DFT results

crystal  system  theory  remark  result
low-density amorphous structure of InGaZnO4 at 4.75 grams per cubic centimetre  In atom (bonded to 5 O; 2.49 Å from the defect) at an O vacancy holding two H (charge +2; as one H on metal and a hydroxyl; the missing O was bonded to 2 In, 1 Ga and 1 Zn; nearest metals Ga at 1.9 Å, In at 2.2 Å, In at 2.6 Å, Zn at 2.6 Å and Zn at 3.5 Å)  r²SCAN  not checked against measurements; a learned potential made the glass; without the cell's charged background, about 0.2 eV higher per unit of positive charge; with the core hole its sign may differ  initial-state In 1s core-level binding energy shift relative to the In average in the defect-free film 0.23 eV; initial-state contribution to the In 1s binding energy shift, referenced to the same atom with no defect present 0.62 eV
α-cristobalite SiO2(101) with 2.4 OSiMe3 and 2.4 OH per nm²  C atom (in a molecule with no bond to the surface; bonded to O and 2 C; one of 2 alike) of intact adsorbed acetylacetone (enol), coverage 0.61 per nm²  r²SCAN+rVV10  one of several forms of this termination; at best metastable, as a reacted form is lower  C–O bond length 1.27 Å; length of the shortest carbon–carbon bond 1.42 Å; C-C bond length (max) 1.48 Å; Δz above the uppermost heavy atom of the adsorbate-free surface -0.5 Å